Q: What does HISS give for a (100)-oriented slab of CaMgSb₂ (~9 Å thick ({100} of the parent tetragonal lattice), outermost Mg replaced by Cd)?
A: The electron affinity χ is 3.77 eV.

Task: estimate the HSE06 result for the (010) surface of Ba2CN2Br2 (C2/m) (11.5 Å film).
Answer: electron affinity χ 1.28 eV

Q: What does GGA-PBEsol give for tetragonal yttrium niobate (101) (t_film = 14.0 Å)?
A: The electron affinity χ is 1.96 eV.

Task: estimate the r2SCAN+D3(BJ) result for a nanosheet of 3R-tungsten disulfide (R3m) (number of layers: 1).
Answer: electron affinity χ 3.93 eV